amorphous InGaZnO4 (cooled at 270 K/ps), O atom (neighbours Ga at 1.96 Å (which has 4 O), Zn at 2.04 Å (4 O), Zn at 2.05 Å (4 O), In at 2.12 Å (5 O); 2.32 Å from the defect) at an O vacancy (charge +2; the missing O was bonded to 2 In and 1 Zn; nearest metals Zn at 2.0 Å, In at 2.5 Å, In at 2.6 Å, Zn at 2.8 Å and Zn at 3.0 Å), 1 eV broadening, energy scale calibrated to ZnO's measured peak
functional: r²SCAN with half a core hole
remark: not checked against measurements; a learned potential made the glass; includes a lasting rearrangement of the glass
O K-edge XANES peak cross-section (only peak): 1.46 Mb